According to r2SCAN meta-GGA, tetragonal ordered Sn0.5Si0.5S2 (space group No. 82) (remark: doubtful: it includes the strain energy of another functional's geometry) has an energy of mixing from SnS2 and SiS2 in the I-42d structure of -18.19 meV/atom. At the DFT (PBEsol) level, monoclinic ordered Sn0.75Si0.25S2 (space group No. 5) (remark: doubtful: it includes the strain energy of another functional's geometry) shows an energy of mixing from SnS2 and SiS2 in the I-42d structure of -6.361 meV/atom.